Compound; Symmetry; Case; Theory; Remark; Result
In2AlAs2Sb; I-4m2; (100) surface, 4.3 Å film; PET-OMat-S (machine-learned potential); -; E_surf 0.38 J/m²
MgCo5Ga4; P4/mmm; -; r2SCAN; -; heat of formation -0.11 eV/atom
hcp Fe; -; zirconium at a substitutional site (Zr_{Fe}), 1 out of 36; PBEsol; doubtful; "N(E) within ~0.4 eV of E_F 1.280 states/eV per atom; spin polarisation near the Fermi level -1.34 %; maximum local spin moment 1.078 Bohr magnetons"
IrInO4; P2_1/c; (001) surface, 7.8 Å thick film; r2SCAN; -; N(E) within ~0.2 eV of E_F 0.377 states/eV per atom
Cu2MnGaSe4; I-42m; neutral Ga vacancy, 32-atom cell, from the pure elements; PET-OMat-S (machine-learned potential); -; formation energy E_f 2.27 eV
Li4CuCl5; R3m; substitutional bromine on the chlorine site (Br_{Cl}) (site 5 of 5), 20% Br substitution; DSH; doubtful: the k-mesh, or the interpolation on it, may be too coarse; "computed maximum bandgap in the neighbourhood of the Fermi energy 6.863 eV; computed energy separation between the highest filled and lowest empty states 6.863 eV"
YB2C; Pbam; (010) surface, 10.2 Å thick film; MS-PBEl; -; work function 3.00 eV
ordered Zr0.5Ti0.5NiGe; R3m; -; N12; doubtful: it includes the strain energy of another functional's geometry; heat of formation -0.75 eV/atom